Crystal & Space group & System & Functional & Remark & Result & lab value \\
\hline
L21 ScNi2Ga & - & - & TM & - & average DOS within approximately ±0.4 eV of the Fermi level 0.662 states/eV per atom & - \\
tantalum pentoxide (Ta2O5) & Cmmm & Er_Ta, 1 of 12 replaced & PBEsol & doubtful & total magnetic moment per cell 4.535 Bohr magnetons; max. atomic spin moment ms 3.115 Bohr magnetons & - \\
PrTeCl & P4/nmm & - & HSEsol & - & net magnetization 0.67 Bohr magnetons per atom & - \\
VCr3 & Cmcm & (001) face, 4.0 Å thin film & HSE06 & - & average DOS within approximately ±0.2 eV of the Fermi level 0.750 states/eV per atom & - \\
Sr2PbS3 & C2/c & - & r2SCAN & doubtful & electron effective mass 0.68 mₑ & - \\
Rb3LaCl6 & R-3 & Se_Cl, 1 of 18 replaced & HISS & - & theoretical widest DOS gap near the Fermi level EF 2.560 eV; theoretical energy of the lowest unoccupied state relative to the highest occupied state 2.389 eV; total magnetic moment per cell 1 Bohr magnetons; max. atomic spin moment ms 0.760 Bohr magnetons & - \\
CsHgFCl2 & P21/m & O_F, 1 of 6 replaced & DD-PBE0 & doubtful & theoretical widest DOS gap near the Fermi level EF 4.746 eV & - \\
hcp iron & P63/mmc & Si_Fe, 1 of 36 replaced & PBEsol & doubtful: the cells may be in different spin or electronic states, so their differences needn't come from the stated change & total magnetic moment per cell 3.511 Bohr magnetons & - \\
ordered PbSbO2I0.5Cl0.5 & Amm2 & - & LDA & - & theoretical bandgap 1.44 eV & - \\
NaHgPS4 & I-4 & (100) face, 15.9 Å thin film & HSE06 & doubtful: it includes the strain energy of another functional's geometry & surface energy γ 0.08 J/m² & - \\
Pb2Cd2SnSe5 & C2/m & Sn_Se[0] (next to 6 Pb), 30 atoms per supercell & r2SCAN & doubtful: the moment doesn't fit the electron count, so bands are partly filled on this k-mesh & theoretical widest DOS gap near the Fermi level EF 0.283 eV; theoretical energy of the lowest unoccupied state relative to the highest occupied state 0.000 eV & - \\
BeHgS2 & R3m & (11-20) face, 5.6 Å thin film & MS-PBEl & doubtful: it includes the strain energy of another functional's geometry & surface energy γ 0.07 J/m² & - \\
BaSb2AlGaO7 & R3 & - & MS2 & doubtful: it includes the strain energy of another functional's geometry & mixing energy relative to BaSb2Al2O7 and BaSb2Ga2O7 in the R32 structure 0.137 meV atom⁻¹ & - \\
ordered Cs1.5Rb0.5HgSn & Pm & Ba_Rb, 1 of 4 replaced & PBEsol & doubtful & substitutional energy -0.35 eV & - \\
InGa2P3 & C2/m & (100) surface, 6.0 Å film & MS-B86bl & - & E_vac − E_VBM 4.60 eV & - \\
Cr3Si-type Ti3Pt & - & Ir_Pt, 1 of 8 replaced & rVV10 & doubtful: it includes the strain energy of another functional's geometry & substitutional energy 0.21 eV & - \\
Ni8N & Fm-3m & (111) face, 4.1 Å thin film & optPBE-vdW & doubtful & near-EF spin polarization -48.20 %; max. atomic spin moment ms 0.637 Bohr magnetons & - \\
Ti3Ni13 & P-6m2 & V substituting for Ti (site 1 of 2), 16.7% V & BEEF-vdW & - & average DOS within approximately ±0.4 eV of the Fermi level 1.140 states/eV per atom; total magnetic moment per cell 0.002 Bohr magnetons; max. atomic spin moment ms 0.000 Bohr magnetons & - \\
In3Sn4 & I4/mmm & Ga substituting for In (next to 8 In and 4 Sn), 1 in 15 & HISS & - & average DOS within approximately ±0.4 eV of the Fermi level 0.431 states/eV per atom & - \\
SnHg3Se4 & Pmn21 & (110) face, 11.4 Å thin film & HISS+SOC & - & theoretical lowest direct bandgap 1.678 eV & - \\
zinc telluride (ZnTe) & R-3m & 2D sheet, 1 ML & rVV10 & - & E_vac − E_VBM 5.19 eV & ZnTe (cubic): ionisation energy = 5.76 eV (298 K, photoelectric threshold) \\
FeAuZn & P4/nmm & Al_Fe, 1 of 8 replaced & r2SCAN & - & average DOS within approximately ±0.4 eV of the Fermi level 0.401 states/eV per atom; near-EF spin polarization -29.61 %; total magnetic moment per cell 18.12 Bohr magnetons; max. atomic spin moment ms 2.792 Bohr magnetons & - \\
CaZnAsCl & R-3m & 2D sheet, 1 ML & LDA & - & hole conductivity effective mass (directional harmonic mean) 0.217 mₑ & - \\
ordered In0.75Al0.25P0.5Sb0.5 & Fmm2 & - & HSE06 & - & theoretical widest DOS gap near the Fermi level EF 0.688 eV; theoretical energy of the lowest unoccupied state relative to the highest occupied state 0.688 eV & - \\